Compound; Symmetry; Case; Functional; Volume [Å³/atom]
CuBiO2; No. 71; -2.25% biaxial strain in the (010) plane; LAK; 16.8
RhCo; P-6m2; +1% biaxial strain in the (11-20) plane; PBEsol; 12.5